With PBEsol, we obtain for Li2 Nb1 O7 Sr1 Ta1 (I4mm, tetragonal) (-2% uniaxial strain along [001]) a strain energy of 1.410 meV per atom and a uniaxial tensile stress (negative in compression) of -1.555 GPa. With PET-OMAD-S (machine-learned potential), we obtain for Li2Ba2Cd3Sn3 (Cm) (-2.25% biaxial strain in the (100) plane, other dimensions held) a strain energy of 6.439 meV per atom and an avg. in-plane stress (+ = tension) of -1.846 GPa.